HSE06 hybrid DFT gives the Al(i) defect in diamond-cubic Ge in Fd-3m (defect charge of +1) (remark: from a small supercell, whose images affect the defect strongly) an Al–Ge distance to the 4 nearest Ge neighbors of 2.59 angstrom, an Al–Ge bond-stretching stiffness for each of the 4 Ge atoms closest to Al of 4.1 eV/Å², an aluminum–germanium separation for the 5th to 10th closest neighbouring germanium atoms of 2.88 angstrom and an Al–Ge stretching force constant for the 5th to 10th nearest Ge atoms of 1.7 eV/Å².